Computed values

Compound & System & Theory & Remark & Result \\
\hline
amorphous gallium-zinc oxide (5:1 Ga:Zn) & O atom (bonded to 2 Ga and 1 Zn; 2.83 Å from the defect) at an O vacancy holding one H (charge +1; as H on metal; the missing O was bonded to 2 Ga and 1 Zn; nearest metals Ga at 1.9 Å, Ga at 2.0 Å, Ga at 3.2 Å, Ga at 3.3 Å and Zn at 3.5 Å) & HSE06 on r2SCAN geometries & such values missed their lab check; a learned potential made the glass & C_Q (e²qQ/h) of ¹⁷O 6.15 MHz \\
dissociation of adsorbed CH$_{3}$C(CH$_{3}$)N into adsorbed CH$_{3}$C(CH$_{2}$)N and H on the Ni/Si-terminated NiSi(111) surface & - & r2SCAN+rVV10//rev-vdW-DF2 & the same calculation in rev-vdW-DF2 missed its lab check & energy barrier for the surface reaction from the adsorbed initial state 0.98 eV \\